{"formula": "a-InGaZnO4 (cooling rate 270 K/ps)", "case": "O atom (neighbours Ga at 1.83 Å (which has 4 O), Ga at 1.86 Å (3 O), Zn at 1.97 Å (4 O); 3.02 Å from the defect) at an O vacancy (charge 0; the missing O was bonded to 1 In, 1 Ga and 1 Zn; nearest metals Zn at 1.3 Å, Ga at 2.0 Å, In at 2.4 Å, Ga at 3.2 Å and Ga at 3.5 Å), 1 eV smearing, energy calibration from the experimental ZnO peak position", "xc": "r2SCAN with half a core hole", "remark": "not checked against measurements; a learned potential made the glass", "peak absorption cross section at the oxygen K edge (1st peak out of 3) [Mb]": 0.46, "O K-edge absorption cross section at the 2nd of 3 peaks [Mb]": 1.19, "σ_peak (O K-edge XAS, peak 3 of 3) [Mb]": 1.25}
{"formula": "amorphous Ga2O3", "case": "O atom (neighbours Ga at 1.94 Å (which has 5 O), Ga at 1.97 Å (4 O), Ga at 2.03 Å (6 O), Ga at 2.06 Å (5 O)), defect-free, quenched sample 2, 1 eV broadening, energy scale calibrated to ZnO's measured peak", "xc": "r2SCAN with half a core hole", "remark": "not checked against measurements; a learned potential made the glass", "peak absorption cross section at the oxygen K edge (1st peak out of 3) [Mb]": 1.40, "O K-edge absorption cross section at the 2nd of 3 peaks [Mb]": 0.92, "σ_peak (O K-edge XAS, peak 3 of 3) [Mb]": 0.67}